We ran r²SCANh on monoclinic NaSr3GaAs2Te2 (space group P21/c, No. 14) and found that its computed smallest direct gap is 1.96 eV, its computed Eg^SOC is 1.83 eV, its ρ_calc is 4.59 g/cm³ and its E_hull (compound itself excluded from the hull) is 31 meV/atom.

When Ti3Si21N32 (space group P-6) is calculated with HSE06, the computed smallest direct gap is 2.85 eV and the ρ_calc is 3.35 g/cm³.